DFT results

antiperovskite CLa3Sn; DFT (PBEsol); phonon-limited resistivity at 300 K: 119 μΩ cm
Li3Lu2ScSe6 (P-31m, #162); DFT (r2SCAN); volume: 22 Å³/atom
ScZrSi4 (F-43m); DFT (LDA); lowest optical phonon at the zone centre (negative if imaginary): 126.0 cm⁻¹
In2AlGaS4 (Cm); DFT (r2SCAN); shortest distance from S to its first shell of neighbours: 2.225 Å; longest distance from S to its first shell of neighbours: 2.309 Å
AgZn3InS5 (P1), at 2 GPa; DFT (r2SCAN); static permittivity: 9
Rh5Au (P4/mmm), on the lattice of Pt5Au; DFT (PBEsol) (remark: without LO-TO splitting); top optical phonon: 201 cm-1
Al3BP3Sb (P3m1), at 6 GPa; DFT (LDA); volume: 18 Å³/atom
AuCaCuLa (F-43m, #216); DFT (r2SCAN); bulk modulus: 60 GPa
As4Be2GeSn (I-4, #82), +2% (001) biaxial strain, out-of-plane dimension fixed; DFT (PBEsol) (remark: without LO-TO splitting); top optical phonon: 520 cm-1
IrS2Tl (R-3m, #166); DFT (r2SCAN); volume: 21 Å³/atom
ZrTiTe4 (P2/m), +2.4% biaxial strain in the (100) plane; rVV10; volume: 31 Å³/atom
Co2LaSi2Zr (P-3m1, #164); hybrid DFT (HSE06); calculated band gap: 0.0 eV
alpha-Cr2O3; hybrid DFT (HSE06) (remark: not the ground state); calculated band gap: 4.1 eV; vs lab value: band gap = 3.5 eV (eskolaite)
ZnInAlSe4 (I-4); DFT (PBEsol); energy of formation: -0.7 eV/atom
NbPt (Amm2, #38); DFT (r2SCAN); volume: 17 Å³/atom
SSe3Sn5Te (R3m, #160), in the unit cell of Ge5SSe3Te; PET-OMat-S (machine-learned potential) (remark: without LO-TO splitting); top optical phonon: 230 cm-1